{"compound": "cubic SrTiO3 (Pm-3m) with H on 4.17% of the O sites (2.1×10²¹ cm⁻³)", "system": "periodic array of neutral dopants, at the undoped r2SCAN lattice, no spin-orbit coupling", "method": "r2SCAN", "remark": "not checked against measurements", "shift on doping of the fourth-lowest level into which the valence band edge splits [eV]": -0.010, "spectral weight of the fourth-lowest level into which the valence band edge splits [%]": 33}